First-principles data

We ran LAK on r2SCAN geometries on an O atom (bonded to 4 In; 3.69 Å from the defect) at an O vacancy holding two H (charge 0; as two H on metals; the missing O was bonded to 3 In and 1 Zn; nearest metals Zn at 1.9 Å, In at 2.1 Å, In at 2.2 Å, In at 2.7 Å and Zn at 3.2 Å) in amorphous indium zinc oxide with an atomic In:Zn ratio of 1:1 (remark: such values missed their lab check; a learned potential made the glass) and found that its quadrupole coupling C_Q of ¹⁷O is 5.53 MHz.
We ran RPBE//r2SCAN+rVV10 on the reaction AlMe3 → AlMe2* + Me* (dissociative adsorption) on bare TiN(100) facet (1.16 nm² cell) (remark: r2SCAN+rVV10 missed its lab check on barriers; its electronic state is in doubt) and found that its activation barrier (from the adsorbed state) is 1.46 eV, its transition-state energy (relative to the separated reactants) is 0.97 eV and its reverse barrier is 0.01 eV.